| Compound | System | Functional | Remark | Mixing enthalpy ΔH_mix with respect to BiSbSe2Te and BiSbS2Te in the same 2D structure [meV/atom] |
|---|---|---|---|---|
| BiSbSeSTe | sheet | r²SCAN | doubtful: the cell and its end members may not have kept one structure | -3.545 |